Calculated properties

[r²SCAN+rVV10] InGaZnO4 (amorphous, initially bare) after HCl adsorption to a surface coverage of 7.7 per square nanometer, 1.16 nm² surface cell (remark: a rebuilt layer, which a real surface needn't reach; from a provisional projection; one patch of a glass that a learned potential made): mean ICOHP of the intact back bonds to O before the modification (surface In bonded to 1 Cl of the added atoms) = -3.87 eV
[r²SCAN+rVV10] initially bare tetragonal SrTiO3(001), TiO2-ended, after adsorbing 5.0 HF per nm², 1.21 nm² cell (remark: a rebuilt layer, which a real surface needn't reach; from a provisional projection): mean ICOHP of the intact back bonds to O before the modification (surface Ti bonded to 2 F of the added atoms) = -4.86 eV, mean ICOHP of the intact back bonds to O after the modification (surface Ti bonded to 2 F of the added atoms) = -4.98 eV